1. shorted metal-ferroelectric-metal structure of Pca2_1 Hf0.5Zr0.5O2(001) with W(110) as top and bottom electrodes, 8 cation planes, ordered alloy, bcc W in-plane strained to the film, abrupt interfaces and one domain, polarization from a cubic fluorite reference pointing toward the top interface, single O atom inserted between cation planes 3 and 4 from the bottom, one per 79 Å², neutral: r2SCAN+rVV10 (remark: not checked against measurements) shortest relaxed distance from the inserted O to a Zr 2.14 Å, distance from the added O to the nearest O (after relaxation) 1.46 Å, shortest relaxed distance from the inserted O to a Hf 2.09 Å